Calculated properties

## MgPtSe2 in Immm
r2SCAN+rVV10 results
mean Bader charge (Mg): 1.66 e
mean Bader charge (Pt): -0.55 e
mean Bader charge (Se): -0.56 e

## NiW₃P₄ in Pm, no. 6
r²SCAN results
mean Bader charge (W): 0.95 e
mean Bader charge (Ni): 0.26 e
mean Bader charge (P): -0.78 e

## CrTa₄ in I4/m, no. 87
r²SCAN results
mean Bader charge (Ta): 0.07 e
mean Bader charge (Cr): -0.29 e

## TiMnLiO₄ in C2/c, no. 15
r2SCAN+U results
mean Bader charge (Li): 0.91 e
mean Bader charge (Mn): 1.81 e
mean Bader charge (Ti): 2.36 e
mean Bader charge (O): -1.27 e

## K₂GeTeS₂ in C2/m, no. 12
r2SCAN+rVV10 results
mean Bader charge (K): 0.82 e
mean Bader charge (Ge): 1.13 e
mean Bader charge (Te): -0.74 e
mean Bader charge (S): -1.02 e

## lanthanum tungsten nitride in R3m, no. 160
r²SCAN results
mean Bader charge (La): 2.02 e
mean Bader charge (W): 2.60 e
mean Bader charge (N): -1.54 e

## Pt₂YSi₂ in P4/nmm, no. 129
r²SCAN results
mean Bader charge (Y): 1.81 e
mean Bader charge (Pt): -1.87 e
mean Bader charge (Si): 0.97 e

## Cs3Ag2LaF9 in P-3m1
r²SCAN results
mean Bader charge (Cs): 0.92 e
mean Bader charge (Ag): 1.02 e
mean Bader charge (La): 2.30 e
mean Bader charge (F): -0.79 e